First-principles data

1. nickel [Fm-3m], Cd solute atom at the (111) surface, 12.0 Å terraces separated by type-A steps on unreconstructed (557), with one Cd atom adsorbed in a threefold hcp terrace hollow for every 7.3 Å of step: PBEsol magnetic moment on the Cd atom 0.0 μ_B